DFT results

Formula & Space group & Case & Theory & Remark & Result \\
\hline
o-HfO$_{2}$ & Pca2$_{1}$ & defect pair of a missing O atom and Al replacing Hf, charge +2, spin 1/2, on the O site with 4 Hf at a mean 2.18 Å, about C1 symmetry, nucleus: Hf with 7 O at 2.05 to 2.28 Å, 3.7 Å from the atom with the most spin & r²SCAN on HSE06 geometries & the electron may be partly the host's own; the isotropic part lacks core polarization & A$_{iso}$(¹⁷⁷Hf) -8.19 MHz; ¹⁷⁷Hf dipolar HFC A$_{dip}$ (A∥ = A$_{iso}$ + 2A_dip) 0.24 MHz \\
SiO$_{2}$ (amorphous) with 2.1 × 10¹⁴ OSiMe3/cm² and 2.1 × 10¹⁴ OH/cm² & - & etch step (*O)3Si(OH) + HF(g) + H2O(g) → (*O)3SiF + H2O(g) + H2O(g) (HF replacing OH, with H2O as the proton's relay), initial d(Si-O) = 1.60, 1.61, 1.62, 1.65 Å at the reacting Si, 1.62 Å bond broken, cell area 1.45 nm² & HSE06-D3(BJ)//r²SCAN+rVV10 & not checked against measurements; one patch of a glass that a learned potential made; one site of one small amorphous model & co-adsorption energy of the two reactant molecules (negative if bound) -1.11 eV; reaction energy from separated reactants to separated products 0.01 eV; reaction energy ΔE at the most favourable site found (isolated reactants to isolated products) -0.17 eV; reaction energy before product desorption (relative to isolated reactants) -1.07 eV; total desorption energy of the two gaseous products 1.09 eV \\